First-principles data

crystal	space group	case	functional	remark	result	measured
titanium tungsten niobium carbide TiWNbC2	R3m, no. 160	in the unit cell of TiWMoC2	r²SCAN	-	density of electronic states g(E) within roughly 0.2 eV on either side of the Fermi level 0.337 states/eV per atom	-
lead magnesium sulfide PbMgS2	P-6m2, no. 187	-	LDA	doubtful	density of electronic states g(E) within roughly 0.2 eV on either side of the Fermi level 0.147 states/eV per atom	-
Ni-Zn-Sn compound NiZnSn2	P-3m1, no. 164	at a pressure of 7.5 GPa	PET-OMat-S (machine-learned potential)	-	cell volume per atom 18.2 Å³ per atom	-
GeSi2	I-4m2	+2% uniaxial strain along [001], other dimensions held	PET-OMAD-S (machine-learned potential)	without LO-TO splitting	highest optical phonon frequency at Γ 463 1/cm	-
Fe5ZnO8	F-43m	+1% uniaxial strain along [111]	GGA-PBEsol	not the ground state	unit cell dimension a 8.076 Å; crystal density 5.960 g/cm^3; mean NN distance 1.914 Å; shortest O–neighbor distance in the first coordination shell 1.901 Å; longest O bond length in the first coordination shell 1.943 Å; average strain perpendicular to the loading direction -0.430 %	-
Li-Pt-Pd compound LiPt6Pd	P4/mmm, no. 123	ε_[001] = -2%, uniaxial	GGA-PBE	-	average strain perpendicular to the loading direction 0.772 %	-
Sn	Cmmm	-	LAK	-	computed band-gap energy 0.00 eV	Sn (α): band gap = 0.0 eV (0 K, direct)
Cd2ZnSSe2	Cm, no. 8	+1% biaxial strain parallel to (100)	revTPSS	-	computed band-gap energy 0.97 eV	-
LaIrSi3	I4mm	-	LAK	doubtful: it includes the strain energy of another functional's geometry	formation energy -0.82 eV atom⁻¹	-
Ni3Sb2PCl	C2	-3% uniaxial strain along [001], other dimensions held	SevenNet-l3i5 (machine-learned potential)	-	strain energy per atom 5.305 meV/atom; σ_uniaxial (tensile > 0) -3.440 GPa	-
silver nickel aluminum fluoride AgNiAlF6	P321, no. 150	-	r²SCAN	-	maximum local spin moment 1.790 μ_B	-
Mg2PdIn	F-43m	-	r²SCAN	-	formation energy -0.40 eV atom⁻¹	-
protactinium(V) oxybromide	C2/m, no. 12	sheared by +2.4% between the [100] and [010] axes	rVV10	-	lowest q = 0 optical phonon frequency ν_opt (minus sign if imaginary) 27.79 1/cm	-
Zn4SSeTe2	P3m1, no. 156	-	LDA	-	computed minimum vertical band gap 0.168 eV	-
indium gallium aluminum antimonide InGa4AlSb6	Cm, no. 8	-	PET-OMAD-S (machine-learned potential)	-	formation energy -0.11 eV atom⁻¹	-
niobium aluminum nitride NbAlN2	P-6, no. 174	-	SevenNet-l3i5 (machine-learned potential)	-	cell volume per atom 11.0 Å³ per atom	-